First-principles data

HSE06 hybrid DFT gives H interstitial defect in amorphous Ga₂O₃ (mean over 27 sites with 2 Ga around the hydroxyl's O) (remark: a learned potential made the glass; not checked against measurements) a smallest single-jump barrier for the proton to move to another O, charge +1 of 0.69 eV. ωB97M-V//r2SCAN+rVV10 predicts that the reaction [C2H3O2]* + Hf(OtBu)4 → OtBu* + [C2H3O2]Hf(OtBu)3 (Hf(OtBu)4 = tetrakis(tert-butoxo)hafnium) at a full inhibitor layer of acetic acid (bound by AcOH + NH2* → C2H3O2* + NH3; 4.3 per nm²) on amorphous Si₃N₄ surface with 4.3 NH₂ nm⁻² and 4.3 NH nm⁻² (1.16 nm² supercell) (remark: not checked against measurements; a higher saddle may lie on the way; crowded by its periodic images; from a constrained structure, not a true saddle; its edge-sharing tetrahedra may be unusually reactive; one patch of a glass that a learned potential made; the slab has a lower form) has an E_a from the adsorbed state of 2.64 eV. B2GP-PLYP-D3(BJ)//ωB97X-D3(BJ) predicts that the gas-phase dissociative ionization e⁻ + MgF2 → MgF + F⁺ + 2 e⁻ (remark: not checked against measurements) has a reaction threshold energy from thermochemistry at 0 K of 23.29 eV. r2SCAN meta-GGA predicts that an In atom (bonded to 6 O; 3.76 Å from the defect) at interstitial H (charge -1; as a hydroxyl; nearest metals In at 2.6 Å, In at 2.7 Å, In at 3.0 Å, Zn at 3.0 Å and In at 3.2 Å) in a-InGaZnO (In:Ga:Zn = 4:2:3) (remark: such values missed their lab check, which had only other elements; a learned potential made the glass; metals trap two of the electrons, and in HSE06 such forms are almost never as stable as charge +1) has a ¹¹⁵In NQCC (C_Q) of -207 MHz and an electric-field-gradient (EFG) asymmetry η of 0.68. DFT (PBEsol) gives polar orthorhombic (Pca21) HfO₂ with Ba on 9.38% of the cation sites and compensating vacancies on 4.69% of the O sites (zero stress, single Hf₂₉Ba₃O₆₁ SQS, homogeneous polarization switching via the tetragonal phase) (remark: not checked against measurements; a more distorted form of the stress-free polar phase is lower; the tetragonal structure is no minimum here, so the path may pass by others) an energy barrier for polarization reversal of 55.3 meV per formula unit, an energy offset of the reversed-polarization state from the starting state, without dopant migration of 47.2 meV per formula unit and a P_s = ΔP/2 along the c axis of 39.5 μC/cm². DD-RSH-CAM predicts that Zr on the Nb site (ZrNb) in ferroelectric LN has a distance between Zr and its nearest neighbor O in the +3 charge state of 1.93 angstrom, a displacement of Zr from the lattice site in charge state +3 of 0.36 angstrom, a distance between Zr and its nearest neighbor O in the -1 charge state of 1.99 angstrom and a displacement of Zr from the lattice site in charge state -1 of 0.04 angstrom. HSE06 on r2SCAN geometries predicts that an O atom (bonded to 4 In at 2.12 to 2.34 Å) in In₂O₃ in the amorphous phase (defect-free, melt-quenched sample 3) (remark: such values missed their lab check; a learned potential made the glass) has a ¹⁷O NMR quadrupolar coupling parameter C_Q of 2.38 MHz. PBE0-D3(BJ)//ωB97X-D3(BJ) predicts that the gas-phase dissociative ionization e⁻ + CHF2CF2CHF2 → CHF2CF2CHF⁺ + F + 2 e⁻ (parent molecule: 1,1,2,2,3,3-hexafluoropropane) has a reaction threshold energy from thermochemistry at 0 K of 14.06 eV. PBE0-D3(BJ) gives gaseous SbMe2Cl a dipole moment of the molecule, μ of 2.91 D, a highest occupied molecular orbital eigenvalue, ε_HOMO of -7.04 eV, a calculated H-L gap of 5.84 eV, an E_ZPVE of 192.9 kJ/mol, a standard-state entropy at 298 K of 359 J/(mol K) and a harmonic ν̃ of the most intense IR band of 351 cm^-1. transition-state theory on HSE06-D3(BJ)//r2SCAN+rVV10 with a CCSD(T) cluster correction gives the etch step (*NH)2(*O)SiF + HF(g) → (*NH)2SiF2 + *OH (HF breaking the Si-O back bond; NH in place of two of the site's O neighbours) on low-cristobalite SiO₂(101) carrying 4.9 single silanol (≡Si–OH) sites per nm² (1.63 nm² surface cell) (remark: r2SCAN+rVV10 missed its lab check on barriers) a log10 of the forward rate per vacant site (s⁻¹) from the gas at a reactant partial pressure of 1 Torr and 25 °C of -20.1, a log10 of the forward rate per vacant site (s⁻¹) from the gas at a reactant partial pressure of 1 Torr and 250 °C of -10.5, a log10 of the forward rate per vacant site (s⁻¹) from the gas at a reactant partial pressure of 1 Torr and 600 °C of -5.4, a decadic logarithm of the barrier-crossing rate constant in s⁻¹ from the adsorbed state at 25 °C of -19.8, a decadic logarithm of the barrier-crossing rate constant in s⁻¹ from the adsorbed state at 250 °C of -6.2 and a decadic logarithm of the barrier-crossing rate constant in s⁻¹ from the adsorbed state at 600 °C of 1.0. r2SCAN+rVV10//rev-vdW-DF2 predicts that an adlayer of SiH3 on Si-terminated TaSi2(10-12) (1.53 nm² cell) (remark: not checked against measurements; the surface itself rearranges; at best metastable in rev-vdW-DF2) has an average formation energy per adsorbate at a coverage of 9.2 nm⁻², relative to gas-phase SiH₄ and H₂ of -0.22 eV. optB88-vdW//rev-vdW-DF2 predicts that the reaction MoF₅* + B* → MoF₄* + BF* on the Mo(110) surface (remark: the same calculation in rev-vdW-DF2 missed its lab check; a lower path, on which other bonds change too, may exist) has a barrier height from the separately adsorbed reactants of 1.15 eV. TASK on r2SCAN+rVV10 geometries gives a short-circuited TaN(111)/Hf₀.₅Zr₀.₅O₂(001)/TaN(111) capacitor with a polar Pca2_1 film and Ta-terminated electrodes (abrupt monodomain MFM stack, ordered alloy of 6 cation layers, rs-TaN strained to the ferroelectric's lattice, P with respect to cubic fluorite) (remark: the same calculation in HSE06 missed its lab check; the film is so thin that its interfaces distort its middle; an electrode reconstructed) an electron barrier height for polarization directed away from the interface of 1.32 eV, an electron barrier height for polarization directed toward the interface of 2.00 eV, a Φ_p (P pointing away from the interface) of 4.08 eV and a p-type SBH (polarization into the interface) of 3.40 eV. r2SCAN+rVV10 gives the reaction SiH2Cl* → SiH2* + Cl* (decomposition of an adsorbed fragment; the group's Cl moves to a surface Si atom that is three or more bonds from its site, and its Si atom bonds to a surface Si atom that is two bonds from its site) at the two atoms of one dimer (Si-SiH2Cl and Ge-Cl) on otherwise clean Si(001)-(2×1) surface (2.36 nm² surface cell) (remark: not checked against measurements) a reaction energy for forming the product at the most favourable site found of -0.83 eV. r2SCAN + transition-state theory with r2SCAN vibrations predicts that Rh₂Si (Pnma) (Rh-rich by 0.2 at.%) (remark: this method missed its lab check on diffusion in compounds; a lower path may exist) has a diffusion activation energy Q of Rh along [010] for net transport, not tracer diffusion, at 300 °C of 2.81 eV, a log₁₀(D_b / cm² s⁻¹) for net Rh transport at 100 °C (non-tracer) of -38.5, a log₁₀(D_b / cm² s⁻¹) for net Rh transport at 300 °C (non-tracer) of -25.3, a log₁₀(D_b / cm² s⁻¹) for net Rh transport at 400 °C (non-tracer) of -21.6, a pre-exponential factor of the net-transport (non-tracer) diffusion coefficient of Rh along the b axis of 0.3 cm²/s and an activation volume for net-transport (non-tracer) diffusion of Rh along the b axis of 0.89 atomic volumes. r2SCAN + Landauer transport gives interstitial oxygen in the asymmetric Σ17 (1 -5 5)/(-7 -1 1) boundary with 61.9° misorientation in fluorite-structured CoSi₂ (site at rank 70 of 77 in descending stability according to a machine-learned interatomic potential, solute atoms per area 0.99 nm⁻²) (remark: this method missed its lab check on pure metals' clean boundaries; may depend on the cell's size; may not be converged) an additional specific resistance due to the solute of 0.15 fΩ m², a resistance-area product of 3.11 fΩ m², a R̄ (incident from (1 -5 5) grain) of 71.4 %, a R̄ (incident from (-7 -1 1) grain) of 71.1 % and a Landauer conductance per unit area of 0.2288 ×10¹⁵ S/m². r2SCAN+rVV10 predicts that the band of the wag of NH2 bonded to Si (mixed with the Si-N stretch of NH2 bonded to Si; 4 modes per cell) on silicon (100)-(2×1) surface with one NH₂ group and one hydrogen atom per dimer and the groups lined up on one side of the row (cell area 1.2 nm²) has a ν̃_harm of the band's lowest-wavenumber component of 528 cm^-1 and a harmonic vibrational frequency of the band's highest mode of 548 cm^-1. LAK on r2SCAN geometries predicts that a Ga atom (bonded to 4 O; 3.58 Å from the defect) at interstitial H (charge -1; as a hydroxyl; nearest metals Zn at 2.7 Å, In at 2.7 Å, Ga at 3.0 Å, Ga at 3.1 Å and In at 3.2 Å) in InGaZnO₄ in a low-density amorphous state at 5.24 g/cm³ (remark: such values missed their lab check; a learned potential made the glass; metals trap two of the electrons, and in HSE06 such forms are almost never as stable as charge +1; includes a lasting rearrangement of the glass; the sign means little, as η is near 1) has a ⁷¹Ga NMR quadrupolar coupling parameter C_Q of -17.9 MHz. LAK on r2SCAN geometries predicts that an In atom (bonded to 6 O; 3.93 Å from the defect) at interstitial H (charge +1; as a hydroxyl; nearest metals Ga at 2.5 Å, Ga at 2.6 Å, Ga at 2.6 Å, In at 2.8 Å and In at 2.9 Å) in amorphous oxide of In and Ga in the atomic ratio 2:1 (remark: such values missed their lab check, which had only other elements; a learned potential made the glass) has a ¹¹⁵In NQCC (C_Q) of -218 MHz. r2SCAN meta-GGA gives Fe on C's site in 3C-SiC (F-43m) (charge +1, 1 unpaired electron, Fe relaxed off the site, like an interstitial beside a vacancy) a d(Fe–C) for the 3rd closest C neighboring Fe or its starting site of 2.30 angstrom, a Fe–C stretching force constant for the 3rd nearest C among the neighbors of Fe and of its initial site of 2.1 eV/Å², a Fe–Si distance (4th nearest Si among the neighbors of Fe and of its original site) of 2.88 angstrom and a Fe–Si bond-stretching force constant (4th closest Si atom among the neighbours of Fe and of its original site) of -2.5 eV/Å². PBEsol ΔSCF on r2SCAN+rVV10 geometries gives a surface Al atom (bonded to 3 N, and to O of the adsorbate; level with the adsorbate-free surface's top heavy atom; one of 2 alike) beside reacted HCOOH (split into CHO2 (on Al) and H (on N)) on pristine AlN(10-10) (adsorbed at an areal density of 1.08/nm²) (remark: its lab check passed, but had no case like this; its calibration, in a metal, may not carry over; other products may be lower) an Al 2p3/2 core-level binding energy (CLBE, from the surface's pre-adsorption vacuum level, aligned to one measured peak) of 77.89 eV. HSE06 hybrid DFT predicts that ScIr3B4 (P63/m) (r2SCAN structure) has a ρλ along the a axis at constant λ of 69.6 ×10⁻¹⁶ Ω m², a ρ₀λ product along c (constant mean free path approximation) of 48.9 ×10⁻¹⁶ Ω m² and a ρλ product (constant mean free path, from the direction-averaged conductivity) of 61.0 ×10⁻¹⁶ Ω m². CCSD(T)//ωB97X-D3(BJ) gives gaseous SiHCl (name: chlorosilylene) (remark: not checked against measurements) an EA_vert of 0.96 eV and a negative-ion vertical detachment energy of 1.27 eV. optB88-vdW//rev-vdW-DF2 gives dissociation of adsorbed cyclo[C(C(CH₂)(CH₃))CHCHC(CH₃)CHCH] into cyclo[C(C(CH)(CH₃))CHCHC(CH₃)CHCH]* and H* on Ru(10-11) (remark: the same calculation in rev-vdW-DF2 missed its lab check) a reaction barrier measured from the adsorbed reactant of 0.47 eV and an E_TS relative to the gas-phase reactant of -3.46 eV. DFT (PBEsol) predicts that tetragonal (P42/nmc) HfO₂ doped with 6.25 at.% Ce (cation basis) (-1% biaxial strain relative to the polar phase's (001) plane, lowest-energy orientation for this phase, one Hf₃₀Ce₂O₆₄ SQS cell) (remark: the same calculation in r2SCAN+rVV10 missed its lab check) has a relative energy with respect to the ferroelectric Pca2_1 film of 59.8 meV per formula unit. r2SCAN meta-GGA gives a Zn atom (bonded to 4 O; 3.23 Å from the defect) at an O vacancy (charge 0; the missing O was bonded to 2 In and 1 Ga; nearest metals Ga at 1.5 Å, In at 1.8 Å, Zn at 3.2 Å, In at 3.3 Å and Zn at 3.4 Å) in a-InGaZnO (In:Ga:Zn = 5:1:6) (remark: such values missed their lab check; a learned potential made the glass; includes a lasting rearrangement of the glass) a ⁶⁷Zn NMR quadrupolar coupling parameter C_Q of 27.0 MHz and an electric-field-gradient (EFG) asymmetry η of 0.67. ωB97M-V/SMD//B3LYP-D4 gives the second transition state in the aqueous cleavage of the Si-N bond of Si(NH2)2-NH in the ring Si(NH2)2NH(SiH2NH) (a cluster model of silicon nitride) by F⁻ (3 further explicit waters, etchant at 1 mol/L, associative path; at this point: H transfer) a Si-N WBO (bond to leaving group) of 0.43, an intrinsic atomic orbital partial charge on the central silicon atom of 1.75 e and an IAO-derived partial atomic charge on the N being displaced of -1.08 e. r2SCAN+rVV10//rev-vdW-DF2 predicts that CH₃CH(CH₃)NCHCHNC(CH₂)CH₃* → CH₃CH(CH₃)NCHCHNC(CH)CH₃* + H* on Al/Co-terminated CoAl(110) (remark: the same calculation in rev-vdW-DF2 missed its lab check; the program warned about an electronic state; the slab's lower magnetic state isn't used) has a reaction barrier measured from the adsorbed reactant of 0.25 eV and an E_TS relative to the gas-phase reactant of -4.20 eV. r2SCAN on HSE06 geometries predicts that Sn on Si's site in Si2N2O (Cmc21) (charge -1, spin 1/2, about C1 symmetry, nucleus: N with 2 Si at 1.68 to 1.69 Å and 1 Sn at 2.05 Å, 2.05 Å from the atom with the most spin) (remark: this charge is never the stable one) has a ¹⁴N quadrupole coupling constant e²qQ/h of -1.94 MHz and a Voronoi spin population of the atom of 0.049 electrons. PBEsol on HSE06 geometries gives a pair made of a vacant Zn site and Ga on the Zn site (VZn–GaZn) in zinc(II) oxide (ZnO) (charge +1, spin 1, about Cs symmetry, nucleus: O with 4 Zn at 1.96 to 1.98 Å, 3.02 Å from the atom with the most spin, mean of 2 alike) an a_iso(¹⁷O) of -0.40 MHz, an A_dip(¹⁷O) (A∥ = A_iso + 2A_dip) of -3.10 MHz, a ¹⁷O C_Q of -0.56 MHz and a Voronoi spin population of the atom of 0.042 electrons. r2SCAN+rVV10 predicts that polar orthorhombic (Pca21) HfO₂ with Sc on 6.25% of the cation sites and compensating vacancies on 1.56% of the O sites ((111) film, +1% epitaxial strain, one Hf₃₀Sc₂O₆₃ SQS supercell) has an average Bader charge of Sc of 2.12 e, an average Bader charge of Hf of 2.73 e and an average Bader charge of O of -1.37 e. ωB97X-D3(BJ) predicts that gaseous Si(SH)3⁻ (singlet, anion of: tris(sulfanyl)silicon) has a zero-point energy of 0.789 eV, a lowest harmonic wavenumber ν̃_min of 130 cm^-1 and a highest harmonic vibrational frequency of 2737 cm^-1.